First-principles data

rhombohedral RbEuS2 (10-17) (R-3m, no. 166) by DFT-r2SCAN -> specific surface energy 0.42 J m-2
cubic BaCr2S5 (311) (Fd-3m, no. 227) by DFT-r2SCAN -> specific surface energy 0.30 J m-2
orthorhombic BiPO4 (110) (Cmcm, no. 63) by DFT-r2SCAN (remark: perhaps lowered by a distortion) -> specific surface energy 0.55 J m-2
FeB-type TiSi (211) by DFT-r2SCAN -> specific surface energy 1.85 J m-2
tetragonal LaSbS (110) (P4/nmm, no. 129) by r²SCAN+rVV10 -> specific surface energy 0.80 J m-2
B20 NiSi (P213), (100) surface, no spin by DFT-r2SCAN -> specific surface energy 0.86 J m-2
L11 PtCu (0001) (R-3m, no. 166) by DFT-r2SCAN -> specific surface energy 1.71 J m-2
orthorhombic CoPd (041) (Cmcm, no. 63) by DFT-r2SCAN -> specific surface energy 1.77 J m-2
monoclinic InSe (20-1) (C2/m, no. 12) by r²SCAN+rVV10 -> specific surface energy 0.14 J m-2
Co2MnAl (Fm-3m), (331) surface by DFT-r2SCAN -> specific surface energy 2.56 J m-2
triclinic Sr2Ca2MnTiGe2O12 (10-1) (P1, no. 1) by DFT-r2SCAN -> specific surface energy 1.28 J m-2
trigonal BaIn2BiSb (01-11) (P-3m1, no. 164) by r²SCAN+rVV10 -> specific surface energy 0.62 J m-2
orthorhombic CdCr3S4 (210) (Pmn21, no. 31) by DFT-r2SCAN (remark: perhaps lowered by a distortion) -> specific surface energy 0.36 J m-2
monoclinic Ga3VO7 (110) (C2, no. 5) by DFT-r2SCAN -> specific surface energy 0.97 J m-2
hexagonal Mn2AlC (20-21) (P63/mmc, no. 194) by DFT-PBEsol -> specific surface energy 2.08 J m-2
tetragonal V2Fe4BeSi (112) (P4/mmm, no. 123), NSP calculation by DFT-r2SCAN -> specific surface energy 3.37 J m-2
tetragonal TeO2F2 (110) (I41md, no. 109) by DFT-r2SCAN -> specific surface energy 0.90 J m-2
orthorhombic V2O5 (112) (Cmm2, no. 35) by DFT-r2SCAN (remark: may be polar) -> specific surface energy 0.52 J m-2
orthorhombic TeO2 (101) (P212121, no. 19) by r²SCAN+rVV10 -> specific surface energy 0.53 J m-2
tetragonal Na3CdOF3 (001) (P4/mmm, no. 123) by DFT-r2SCAN -> specific surface energy 0.34 J m-2
monoclinic Hf5TiN5 (201) (C2/m, no. 12) by DFT-r2SCAN -> specific surface energy 2.03 J m-2
TiTaCo6 (Fm-3m), (110) surface, no spin by DFT-PBEsol -> specific surface energy 3.26 J m-2
monoclinic ThVO3N (100) (C2/m, no. 12) by DFT-r2SCAN -> specific surface energy 0.73 J m-2
tetragonal Fe2CoNi2Pt (103) (P4/mmm, no. 123) by DFT-r2SCAN -> specific surface energy 2.01 J m-2
monoclinic LuMnSiO5 (100) (C2/c, no. 15) by DFT-r2SCAN -> specific surface energy 0.73 J m-2
hexagonal ordered Hf0.125Ti0.875 (21-30) (P-6m2, no. 187) by DFT-r2SCAN -> specific surface energy 2.10 J m-2
monoclinic Ag2Cu(SO4)F2 (100) (Cm, no. 8) by DFT-r2SCAN (remark: may be polar) -> specific surface energy 0.40 J m-2
hexagonal LiZnP (0001) (P63/mmc, no. 194) by DFT-r2SCAN -> specific surface energy 0.34 J m-2
cubic BiCu3Fe4O12 (110) (Im-3, no. 204) by DFT-r2SCAN -> specific surface energy 0.96 J m-2
cubic MnS2 (210) (Fd-3m, no. 227) by r²SCAN+rVV10 -> specific surface energy 0.92 J m-2
cubic Rb3OI (100) (Pm-3m, no. 221) by DFT-r2SCAN -> specific surface energy 0.20 J m-2
tetragonal Ti4Co2Pd3Sn4 (100) (P42/nmc, no. 137) by DFT-r2SCAN -> specific surface energy 1.67 J m-2